[HSE06] CH on Se's site in free-standing monolayer PdSe2 (pentagonal) (remark: a hybrid suits the metal reservoir poorly; a lower bound, as the guest's own compounds aren't counted; not checked against measurements): formation energy when neutral (Se-rich, with C from graphite and H from H2 gas) = 3.25 eV, formation energy when neutral (Pd-rich, with C from graphite and H from H2 gas) = 2.60 eV
[r2SCAN+rVV10] H-adatom-decorated Cr_Mo in isolated 1L 2H-MoTe2 (remark: the same atoms are lower as another defect; a lower bound, as the guest's own compounds aren't counted; not checked against measurements): formation energy when neutral (Mo-rich, with Cr from bcc Cr and H from H2 gas) = 1.63 eV, formation energy when neutral (Te-rich, with Cr from bcc Cr and H from H2 gas) = 0.97 eV